When tetragonal BaPbZr2O6 in P4/mmm, #123 is calculated with r2SCAN, the a-axis lattice constant is 4.185 Å, the lattice parameter c is 8.364 Å, the density is 7.062 g/cc and the average nearest-neighbor distance is 2.260 Å.